DFT (r2SCAN) run on hexagonal GaN in No. 186, wurtzite, (0001)[2-1-10] shear, all other stress components relaxed finished: smallest gallium–nitrogen separation at maximum stress between atoms that were neighbours at zero strain = 1.92 Å, maximum Ga–N bond length at peak stress (bonds as defined in the unstrained crystal) = 2.03 Å